First-principles data

Q: What does DFT-LDA give for the CdNa2STe (11-20) surface [P3m1] (9.1 Å thick film)?
A: The electron affinity χ is 3.16 eV.